Fe6Co2PdNi in P4mm
functional: HSE
density of states N(E) averaged over approximately E_F ± 0.2 eV: 0.241 states/eV per atom
spin polarization near E_F: -11.51 %
maximum local spin moment: 3.505 μ_B

Sc₂PSe in No. 59
functional: PBEsol+SOC
density of states N(E) averaged over approximately E_F ± 0.2 eV: 0.342 states/eV per atom

ordered SnCd₀.₅Hg₀.₅Te₂ in No. 10
functional: GGA-PBEsol
density of states N(E) averaged over approximately E_F ± 0.2 eV: 0.262 states/eV per atom

Sc-Os-Ni compound Sc₂OsNi in No. 123
functional: HSEsol
remark: doubtful
density of states N(E) averaged over approximately E_F ± 0.2 eV: 0.278 states/eV per atom

Au-In-Bi compound Au₂InBi₂ in No. 194, at 6 GPa
functional: BLYP
density of states N(E) averaged over approximately E_F ± 0.2 eV: 0.339 states/eV per atom

Sr-Ag compound SrAg₄ in No. 139, -1.6% biaxial strain in the (100) plane
functional: AM05
density of states N(E) averaged over approximately E_F ± 0.2 eV: 0.340 states/eV per atom
strain energy: 1.112 meV per atom
average in-plane stress (tensile positive): -0.684 GPa

titanium palladium silicide (TiPd₃Si₅) in No. 44
functional: r²SCAN
density of states N(E) averaged over approximately E_F ± 0.2 eV: 0.343 states/eV per atom

Rh2Mg3 in P-3m1, on the lattice of Rh2In3
functional: GGA-PBEsol
density of states N(E) averaged over approximately E_F ± 0.2 eV: 0.443 states/eV per atom

Zr-Mn-Ir compound ZrMnIr in No. 74, +1.5% biaxial strain in the (001) plane
functional: MS-PBEl
density of states N(E) averaged over approximately E_F ± 0.2 eV: 0.878 states/eV per atom
maximum local spin moment: 2.826 μ_B

ordered Cd₀.₅Zn₀.₅Te in No. 38
functional: AM05
density of states N(E) averaged over approximately E_F ± 0.2 eV: 0.261 states/eV per atom
average Fermi velocity: 5.540 10⁵ m/s

hafnium thallium carbide (Hf₂TlC) in No. 194, +3% uniaxial strain along [0001]
functional: r²SCAN
density of states N(E) averaged over approximately E_F ± 0.2 eV: 0.225 states/eV per atom
strain energy: 10.47 meV per atom
uniaxial tensile stress (negative in compression): 6.368 GPa

DyPdCu3Au in R3m
functional: GGA-PBEsol
remark: doubtful
density of states N(E) averaged over approximately E_F ± 0.2 eV: 1.561 states/eV per atom

molybdenum indium carbide (Mo₂In₂C) in No. 194, +2% biaxial strain in the (0001) plane, other dimensions held
functional: GGA-PBEsol
density of states N(E) averaged over approximately E_F ± 0.2 eV: 0.571 states/eV per atom
strain energy: 12.80 meV per atom
average in-plane stress (tensile positive): 6.088 GPa

YCrPt6 in P4/mmm
functional: LDA
density of states N(E) averaged over approximately E_F ± 0.2 eV: 1.094 states/eV per atom
spin polarization near E_F: 52.14 %
isotropic shear modulus μ (Hill approximation): 88.63 GPa
Young's modulus (Voigt–Reuss–Hill average): 236.8 GPa
C11: 320.0 GPa
C12: 212.7 GPa

MoWRu2Co4 in Amm2
functional: GGA-PBEsol
density of states N(E) averaged over approximately E_F ± 0.2 eV: 0.808 states/eV per atom
spin polarization near E_F: 2.24 %
maximum local spin moment: 0.133 μ_B

Mn-Co-Mg compound MnCo₂Mg₃ in No. 123
functional: GGA-PBEsol
density of states N(E) averaged over approximately E_F ± 0.2 eV: 1.127 states/eV per atom
spin polarization near E_F: -70.98 %
isotropic shear modulus μ (Hill approximation): 32.88 GPa
Young's modulus (Voigt–Reuss–Hill average): 87.34 GPa
C11: 93.05 GPa
C12: 87.57 GPa

lanthanum cobalt silicide (LaCoSi₂) in No. 63
functional: HISS
density of states N(E) averaged over approximately E_F ± 0.2 eV: 0.241 states/eV per atom
spin polarization near E_F: -26.65 %
maximum local spin moment: 1.676 μ_B

Hf₅C₄O in No. 166
functional: r²SCAN
density of states N(E) averaged over approximately E_F ± 0.2 eV: 0.264 states/eV per atom
isotropic shear modulus μ (Hill approximation): 164.7 GPa
Young's modulus (Voigt–Reuss–Hill average): 399.7 GPa
C11: 474.5 GPa
C12: 110.1 GPa
C13: 124.3 GPa

Cu4Zn3 in I4/mmm
functional: r²SCAN
density of states N(E) averaged over approximately E_F ± 0.2 eV: 0.267 states/eV per atom

tantalum monosulfide in No. 194
functional: r²SCAN
density of states N(E) averaged over approximately E_F ± 0.2 eV: 0.582 states/eV per atom
average Fermi velocity: 6.475 10⁵ m/s
isotropic shear modulus μ (Hill approximation): 103.7 GPa
Young's modulus (Voigt–Reuss–Hill average): 266.9 GPa
C11: 291.8 GPa
C12: 161.3 GPa

Zn4NiCuGa2 in P4/mmm
functional: PBEsol+SOC
density of states N(E) averaged over approximately E_F ± 0.2 eV: 0.328 states/eV per atom

platinum gallium arsenide (Pt₅GaAs) in No. 123, +1.5% shear strain between [100] and [001]
functional: GGA-PBEsol
density of states N(E) averaged over approximately E_F ± 0.2 eV: 0.164 states/eV per atom
strain energy: 0.888 meV per atom
shear stress σ_s: 1.221 GPa

magnesium in No. 139
functional: GGA-PBEsol
density of states N(E) averaged over approximately E_F ± 0.2 eV: 0.432 states/eV per atom
average Fermi velocity: 10.43 10⁵ m/s
C11: 31.50 GPa
C12: 41.33 GPa
C13: 35.21 GPa
C33: 49.37 GPa

iron disilicide in No. 191
functional: r²SCAN+rVV10
density of states N(E) averaged over approximately E_F ± 0.2 eV: 0.456 states/eV per atom
average Fermi velocity: 6.001 10⁵ m/s
spin polarization near E_F: -33.95 %
maximum local spin moment: 2.789 μ_B
relative total energy (Cmce phase taken as zero): 628.9 meV per atom